Calculated properties

A neutral Au-on-Bi antisite in Au2Ag2SnBi [I4mm] (30-atom cell, from the pure elements) was studied in DFT (LDA) (remark: doubtful: it includes the strain energy of another functional's geometry), where its E_form equals 0.8 eV.

Within HSE12s, a (11-20)-oriented surface of trigonal HfZrCSb [P-3m1] (film 8.5 angstroms in thickness) (remark: doubtful: it includes the strain energy of another functional's geometry) is found to have a γ_surf of 1.8 J/m².

Within DFT-r2SCAN, substitutional Fe on the Nb site in cubic NbO [Pm-3m] (1-in-12 replacement) is found to have an electronic density of states near the Fermi level (within about 0.4 eV) of 0.377 states/eV per atom, a spin polarisation in the vicinity of the Fermi level of 3.53 %, a cell spin magnetic moment of 3.168 μ_B and a maximum atom-resolved spin moment of 3.158 μ_B.

Within DFT-r2SCAN, tetragonal ordered SrPd2Ga1.5Al0.5 [P-4m2] is found to have an electronic density of states near the Fermi level (within about 0.4 eV) of 0.496 states/eV per atom.

Within HISS, trigonal Sr3Cu4As4 [P-3m1] is found to have an electronic density of states near the Fermi level (within about 0.4 eV) of 0.303 states/eV per atom.

Within DFT-HSE06, a neutral missing Pt atom in rhombohedral Pt2CuZn [R-3m] (supercell size: 36 atoms) is found to have an electronic density of states near the Fermi level (within about 0.4 eV) of 0.356 states/eV per atom.

The (110) surface of ZnGa4Al5 [P2/m] (8.1 Å film) was studied in DFT-PBEsol, where its γ_surf equals 0.8 J/m².

Within DFT-r2SCAN, substitutional Pt on the Cu site (next to 5 In and 9 Ni) in trigonal Ni5Cu3In4 [P3m1] (1-in-9 replacement) is found to have an a-axis length of 4.270 Å, a unit-cell parameter c of 10.63 Å, a doped-site bond distance d_avg, averaged over the 14 nearest neighbours of 2.827 Å and a relative change in mean atomic volume of 0.894 %.

monoclinic ordered Hf0.5Ti0.5NiSi0.25Ge0.75 [Cm] was studied in DFT-HSE06, where its V/N equals 15 Å^3/atom.

Within r2SCAN+D3(BJ), monoclinic Cu2Te [C2/m] is found to have an a-axis length of 7.777 Å, a lattice parameter b of 3.892 Å and a unit-cell parameter c of 7.393 Å.

A (001)-oriented surface of orthorhombic LaNiGe2 [Cmcm] (film 8.4 angstroms in thickness) was studied in DFT (LDA), where its electronic density of states near the Fermi level (within about 0.2 eV) equals 0.611 states/eV per atom.

Substitutional vanadium on the Mo site (next to 1 S, 2 Se and 3 Te) in monoclinic Mo3S2SeTe3 [Cm] (1-in-15 replacement) was studied in rVV10, where its substitution energy E_sub equals -0.1 eV.

Within DFT-r2SCAN, a (0001)-oriented surface of D019 Co3Pt (film 6.1 angstroms in thickness) is found to have a mean nearest-neighbour distance of 2.484 Å, a geometric slab thickness excluding atomic radii of 4.180 Å and a minimum distance between any two atoms of 2.455 Å.

A neutral missing Rh atom in cubic SrMgRh4 [F-43m] (supercell size: 24 atoms) was studied in DFT-PBEsol, where its electronic density of states near the Fermi level (within about 0.4 eV) equals 1.048 states/eV per atom.

orthorhombic SnSi3C [Imm2] was studied in DFT-HSE06, where its theoretical bandgap energy equals 0.0 eV.

Within DFT-PBEsol, a (100)-oriented surface of monoclinic ordered In0.6Ga0.4P [C2] (film 18.0 angstroms in thickness) is found to have a γ_surf of 1.1 J/m².

Within rev-vdW-DF2, OsHBr2Cl4 [C2/m] (remark: doubtful: the gap is so narrow that the bands may be crossed or inverted) is found to have a theoretical bandgap energy of 0.1 eV.

Ag2CdGeTe3S [P1] was studied in DFT-HSE06, where its mass density equals 5.657 g/cm3, its mean nearest-neighbour distance equals 2.512 Å, its a-axis length equals 6.262 Å, its lattice parameter b equals 6.328 Å, its unit-cell parameter c equals 7.413 Å and its mean nearest-neighbour (NN) distance of tellurium for a coordination number of 4 equals 2.764 Å.

Within HSE12, chalcopyrite CuInS2 [I-42d] is found to have a theoretical bandgap energy of 1.7 eV. When it is measured, the band gap is 1.53 eV (chalcopyrite).

Within DFT-HSE06, a (0001)-oriented surface of rhombohedral MgPd4Sn2 [R-3m] (film 7.2 angstroms in thickness) is found to have an electronic density of states near the Fermi level (within about 0.2 eV) of 0.377 states/eV per atom.

triclinic HfSn3S4Se4 [P1] was studied in HSE12, where its theoretical max. energy gap near EF equals 1.518 eV and its theoretical electronic gap between occupied and empty levels equals 1.518 eV.

tetragonal U2SbN2 [I4/mmm] was studied in DFT-PBEsol, where its electronic density of states near the Fermi level (within about 0.4 eV) equals 1.581 states/eV per atom, its spin polarisation in the vicinity of the Fermi level equals 83.09 %, its arithmetic mean of the Voigt and Reuss shear moduli equals 54.08 GPa, its VRH Young's modulus equals 140.4 GPa, its C11 equals 237.1 GPa and its C12 equals 78.11 GPa.

The (001) surface of VMo4 [C2/m] (8.0 Å film) was studied in HSE03, where its electronic density of states near the Fermi level (within about 0.2 eV) equals 0.610 states/eV per atom.

A neutral missing Co atom in hexagonal TiCoSn [P63/mmc] (36-atom supercell, referenced to the pure elements) was studied in PET-OMat-S (machine-learned potential), where its E_form equals 0.3 eV.